[B2GP-PLYP-D3(BJ)//ωB97X-D3(BJ)] gas-phase ion-pair formation e⁻ + SnH2Et2 → SnH2Et⁻ + C2H5⁺ + e⁻ (remark: not checked against measurements): 0 K thermochemical limit for the reaction = 9.08 eV
[r2SCAN+rVV10] amorphous SiO2 with 4.1 OH/nm², reaction O-H* + HfI4 → O-HfI3* + HI at a full inhibitor layer of acetic acid (bound by AcOH + OH* → C2H3O2* + H2O; 3.4 per nm²), less one molecule per cell,, 1.45 nm² supercell (remark: not checked against measurements; an unconfirmed saddle; one patch of a glass that a learned potential made; the slab has a lower form): saddle-point energy relative to the isolated reactants = -0.79 eV, energy barrier with respect to the adsorbed state = 0.59 eV, transition-state destabilization by the inhibitor (positive if raised), inhibited minus uninhibited surface at their respective best sites = 0.01 eV
[HSE06] substitutional defect B_In in an unsupported InSe sheet one monolayer thick (remark: such sites, shapes and spins missed their lab check): spin magnetic moment per supercell, charge state +2 = 0.0 Bohr magnetons, B–Se bond length to the nearest neighbor (q = +2) = 1.97 Å, B Bader charge, charge state +2 = 0.92 e, spin magnetic moment per supercell, charge state +1 = 1 Bohr magnetons, B–Se bond length to the nearest neighbor (q = +1) = 2.05 Å, B Bader charge, charge state +1 = 0.54 e
[ωB97X-D3(BJ)] gaseous SnMe(OH)⁺, doublet, cation of: hydroxo(methyl)tin: zero-point energy = 1.307 eV, lowest harmonic vibrational wavenumber = 21 cm-1, maximum harmonic vibrational wavenumber = 3862 cm-1
[r2SCAN ΔSCF on r2SCAN+rVV10 geometries] bare α-Al2O3(0001), surface Al atom (bonded to 3 O, and to N of the adsorbate; 0.4 Å above the adsorbate-free surface's top heavy atom) beside intact adsorbed SiMe3(NMe2), coverage 0.73 per nm² (remark: its lab check passed, but had no case like this; its calibration, in a metal, may not carry over): aluminum 2p3/2 ionisation energy referred to the adsorbate-free surface's vacuum level after calibration against a single measured line = 78.14 eV
[ωB97M-V//ωB97X-D3(BJ)] gaseous MoCl3(OiPr), name: trichloro(isopropoxo)molybdenum: weight of Mo-centered 4d orbitals in the vertical-ionization hole orbital = 60 %, weight of Cl-centered 3p orbitals in the vertical-ionization hole orbital = 29 %, weight of O-centered 2p orbitals in the vertical-ionization hole orbital = 7 %, r_rms of the orbital vacated on vertical ionisation = 1.7 Å
[r2SCAN+rVV10] adatom of O on free-standing monolayer WS2 (2H) under 2% biaxial compression (remark: not checked against measurements): binding energy of the free neutral atom to the sheet (positive if bound) = 3.22 eV
[a collision-limit estimate on r2SCAN-D4//PBE0-D3(BJ)] gas-phase reaction NBr2 → NBr + Br (remark: not checked against measurements): upper bound on log10(k∞/s⁻¹) at 200 °C = -1.8, upper bound on log10(k∞/s⁻¹) at 300 °C = 1.3, upper bound on log10(k∞/s⁻¹) at 400 °C = 3.4
[r2SCAN + Boltzmann transport] CaNi2Si2 (space group No. 139) (remark: this method missed its lab check): a-axis electron mean free path at 295 K, ρλ/ρ_ph = 6.46 nm, phonon-limited electron mean free path at 295 K along the c axis, calculated as ρλ divided by the phonon-limited resistivity = 9.43 nm, electron mean free path along [100], weighted by contribution to the current, at 295 K = 7.16 nm, c-axis electron mean free path at 295 K (current-weighted average) = 9.98 nm
[CCSD(T)//PBE0-D3(BJ)] the gas-phase reaction YEtCl2 → YCl2 + Et (remark: not checked against measurements): ΔH_diss(298 K) of the bond = 274.4 kJ/mol
[RPBE] solute hydrogen at the asymmetric Σ75 (3 -4 0)/(2 -11 10) interface between two body-centred cubic molybdenum grains misoriented by 52.2°, minimum-energy arrangement found, solute density 2.69 atoms nm⁻² (remark: not checked against measurements): mean E_seg per solute from the lowest-energy site in bulk Mo, negative if bound = -0.83 eV
[r2SCAN+rVV10] clean MgO(100) surface with an adsorbed Co_3 cluster, non-reacted adsorption configuration (remark: this method missed its lab check; the flat form isn't level): energy of the heaped or upright form less the flat-lying form = -0.22 eV
[LDA] tetragonal (P42/nmc) Hf0.5Zr0.5O2 with uncompensated O vacancies on 1.56% of the O sites, epitaxial constraint: polar phase (001), biaxial strain 0%, orientation of lowest energy for this phase, 1 SQS, Hf16Zr16O63 (remark: the same calculation in r2SCAN+rVV10 missed its lab check): direction-averaged clamped-strain static permittivity = 56.1, static relative permittivity perpendicular to the film plane, strain held fixed, 4-fold axis lying in the plane = 74.8, smallest principal component of the clamped static dielectric tensor = 18.8, intermediate principal static dielectric constant at constant strain = 70.1, largest principal static dielectric constant at fixed strain = 79.3
[RPBE + transition-state theory with r2SCAN vibrations] Si vacancy on the Pd-terminated (10-11) surface of Fe2P-type Pd2Si, unreconstructed surface, lowest-energy termination (remark: the same calculation in r2SCAN missed its lab check on pure metals' adatoms; the vibrations may not be converged with the k-points; a lower path may exist; a lower form of the defect may exist; the crystal distorts easily, so it may depend on the cell; may be far off, as the crystal is nearly unstable): log10 of the defect diffusion coefficient in cm²/s at 300 °C perpendicular to [010] = -14.0, log10 of the surface diffusion coefficient for mass transport times layer thickness, δD_s in cm³/s, at 100 °C across [010] for the stoichiometric crystal = -31.6, log10 of the surface diffusion coefficient for mass transport times layer thickness, δD_s in cm³/s, at 300 °C across [010] for the stoichiometric crystal = -23.5, log10 of the surface diffusion coefficient for mass transport times layer thickness, δD_s in cm³/s, at 400 °C across [010] for the stoichiometric crystal = -21.2
[ωB97X-D3(BJ)] activated complex in the gas-phase abstraction reaction of AlF3 with atomic hydrogen that yields AlF2 and HF, on the doublet potential energy surface: modulus of the imaginary frequency ω‡ = 804 cm-1, length of the additional Al-H bond between the two reactants = 1.88 Å, bond order (Mayer) of the additional Al···H bonding interaction between the reactants = 0.49, Hirshfeld fragment charge (first reactant) = -0.12 e, total spin population on the atoms of the first reactant = 0.76
[r2SCAN ΔSCF] In-Ga-Zn oxide (amorphous, 2:1:1 metal atomic ratio), O atom (of those within 4 Å) whose 1s level changes most at an O vacancy (charge 0) (remark: not checked against measurements; a learned potential made the glass; some sites may ionize in a larger cell; some sites include a lasting rearrangement of the glass): average O 1s BE shift for the 4 sites with 2 In and 1 Zn nearest neighbors (vs. the O mean in the defect-free film) = -0.49 eV
[r2SCAN with semicore states] In-Ga-Zn oxide (amorphous, 3:1:2 metal atomic ratio), O atom (bonded to 2 In and 1 Ga at 1.86 to 2.07 Å), defect-free quenched configuration #5 (remark: such values missed their lab check; a learned potential made the glass): ¹⁷O C_Q = 4.61 MHz
[r2SCAN] InGaZnO4 (amorphous, quench rate = 3 K/ps), O atom (bonded to 2 In and 2 Zn; 2.86 Å from the defect) at an O vacancy holding one H (charge -1; as H on metal; the missing O was bonded to 2 In, 1 Ga and 1 Zn; nearest metals In at 1.3 Å, In at 2.1 Å, Ga at 2.3 Å, Zn at 2.7 Å and Ga at 3.4 Å) (remark: such values missed their lab check; a learned potential made the glass; metals trap two of the electrons, and in HSE06 such forms are almost never as stable as charge +1): ¹⁷O C_Q = 3.12 MHz, EFG asymmetry parameter η = 0.33
[B3LYP-D4/C-PCM] aqueous cleavage of the Si-O bond of SiF3-OSO2OH (a cluster model of SiO2 in sulfuric acid) by acid hydrolysis with H3O⁺, 1 M etchant, 3 more waters treated explicitly, associative channel (remark: this method missed its lab check; a lower path may exist; probably too high, as the hydronium must stay beside the bond): increase in Gibbs energy at 25 °C across the pair of points setting the barrier in ωB97M-V = 12.9 kJ/mol
[optB88-vdW//rev-vdW-DF2] SiHOC(CF3)(CHC(CF3)(O)) adsorbed on the Ru(0001) surface (remark: the same calculation in rev-vdW-DF2 missed its lab check): formation energy, gas references H2O, CH4, SiH4, HF and H2 = 5.93 eV
[HSE06] GePdY (space group No. 44), r2SCAN-relaxed structure, a < c < b: Sharvin conductance per unit area through the (001) plane = 0.216 ×10¹⁵ S/m², Sharvin conductance per unit area through the (100) plane = 0.412 ×10¹⁵ S/m², Sharvin conductance per unit area through the (010) plane = 0.201 ×10¹⁵ S/m², Sharvin conductance per unit area through the (110) plane = 0.406 ×10¹⁵ S/m², Sharvin conductance per unit area through the (101) plane = 0.373 ×10¹⁵ S/m², Sharvin conductance per unit area through the (011) plane = 0.218 ×10¹⁵ S/m²
[transition-state theory with Eckart tunneling on PW6B95-D3(BJ)//ωB97X-D3(BJ)] the gas-phase reaction Hf(CH3O)3Cp + HOSiH2OSiH2OH → Hf(OSiH2OSiH2OH)(CH3O)3 + CpH, path: direct proton transfer from the second OH; second reactant: a molecular model of a pair of neighbouring silanols; surface modeled: silica (remark: not checked against measurements): log₁₀[k_∞(100 °C)/(cm³ molec⁻¹ s⁻¹)] = -17.7, log₁₀[k_∞(200 °C)/(cm³ molec⁻¹ s⁻¹)] = -17.7, log₁₀[k_∞(300 °C)/(cm³ molec⁻¹ s⁻¹)] = -17.6, log₁₀[k_∞(400 °C)/(cm³ molec⁻¹ s⁻¹)] = -17.6
[PBE0-D3(BJ)//ωB97X-D3(BJ)] gaseous Co(NH2)2⁺, quintet, cation of: diamidocobalt (remark: the triplet is spin-contaminated, so the true gap may differ much): spin-state splitting E_triplet − E_quintet (no ZPE) = 0.22 eV
[r2SCAN+rVV10] AlH3(NMe3) adsorbed on bare Cu(111), coverage 1.14 per nm², intact (remark: at best metastable, as a reacted form is lower in r2SCAN+rVV10): net QTAIM charge of the adsorbate = 0.37 e, work function change upon adsorption = -1.93 eV